Simulation summary

Within PET-MAD, in a cluster expansion on structures that the potential relaxed and DFT didn't, Sc2SbAs (R-3m) (pair: As Sb) is found to have a disordering temperature by a learned potential's cluster expansion of 300 K, a temperature of full disorder by a learned potential's cluster expansion of 330 K, a share of antisites at 1000 K by a learned potential's cluster expansion of 50 % and an ordering energy by a learned potential's cluster expansion of 11 meV per atom.